Simulation summary

We ran r2SCAN on Cu in place of W at the WSi$_2$(110) (tetragonal) / TiN(111) (Ti-terminated) coincidence interface (0.71 nm² of interface per solute atom, surface cell ratio 4:9, relative rotation 0.2°, residual TiN strain 1.2% / 0.4%) (remark: not checked against measurements; an idealized interface, with no sites tried inside the TiN; the conductor would break within itself first) and found that its bulk-to-surface segregation energy (substitutional in WSi$_2$ to the TiN fracture face, negative when the surface is preferred) is -1.71 eV.
When Cl substituting for Si at the coincidence interface of tetragonal WSi2(110) with Si-terminated 3C-SiC(111) (0.71 nm² of interface per solute atom, surface cell ratio 4:9, relative rotation 0.2°, residual SiC strain -1.7% / -2.5%) is calculated with r2SCAN (remark: not checked against measurements; an idealized interface, with no sites tried inside the SiC; includes a transfer of charge that parted faces wouldn't have), the bulk-to-surface segregation energy (substitutional in WSi$_2$ to the SiC fracture face, negative when the surface is preferred) is -6.24 eV.